Computed values

Calculations on SbS₃ (#2) with rVV10 yield an E_form of -0.17 eV per atom.

Calculations on Au2GeSe3 (Cmc21) (-0.75% biaxial strain in the (100) plane) with r²SCAN+D3(BJ) yield a calculated VBM–CBM gap of 0.97 eV.

Calculations on CoPt (#166) (under an applied pressure of 10 GPa) with DFT-LDA yield an electronic DOS in a window of about ±0.2 eV centered on the Fermi energy of 1.022 states/eV per atom, a mean Fermi velocity ⟨vF⟩ of 4.073 10⁵ m/s, a spin polarisation near the Fermi level of -63.45 % and a maximum local spin moment of 1.863 μ_B. In experiments on CoPt (CuAuI type, P4/mmm) at ambient pressure, the ordered moment is 1.6 μB (for Co, ordered).

With MS-B86bl, we obtain for TaW₂ (#227) a V/N of 17.1 Å³ per atom.